RuAl (Pm-3m), step along [001] on the (110) surface, unreconstructed, one layer high, from the vicinal (210) surface with terraces 6.3 Å wide, lowest-energy edge termination in PBEsol at midway chemical potentials, whose least coordinated atom is Al with 8 neighbours, with 0.5 more Al atoms per period than the crystal and its terraces would have by r2SCAN+rVV10 on rescaled PBEsol geometries (remark: this method missed its lab check; the unreconstructed terrace may be unstable against steps) -> step formation energy per period (chemical potentials midway between the pure elements' limits) -267 meV, step formation energy per length (chemical potentials midway between the pure elements' limits) -89.6 meV/Å, step formation energy per period (Ru-rich, at pure Ru's chemical potential) 83 meV, step formation energy per period (Al-rich, at pure Al's chemical potential) -617 meV
copper (Fm$\bar{3}$m, #225), surface step with line direction [010] on the (100) plane, unreconstructed, one layer high, from the vicinal (501) surface with terraces 8.9 Å wide by r2SCAN+rVV10 on rescaled PBEsol geometries (remark: this method missed its lab check) -> step formation energy per period 327 meV, step formation energy per length 91.7 meV/Å